Simulation summary

rev-vdW-DF2//r2SCAN+rVV10 predicts that the reaction O-WF5* + H2O + H2O → O-WF4(OH)* + HF + H2O (co-reactant's ligand exchange; following O-H* + WF6 → O-WF5* + HF; the grafted W is bonded to one O of the surface) on α-cristobalite SiO₂(101) with single silanols (one OH per surface Si) at 4.9 per nm² (periodic surface cell, 1.63 nm²) (remark: not checked against measurements) has a joint adsorption energy of the two molecules in the pre-reaction state, bound if negative of -1.31 eV, an E_rxn (separated products vs. separated reactants) of 0.06 eV, a reaction energy at the most stable site found, from separated reactants to separated products of -0.04 eV, a reaction energy ΔE, separated reactants → adsorbed products (before desorption) of -1.31 eV and an E_des (both gaseous products together) of 1.37 eV.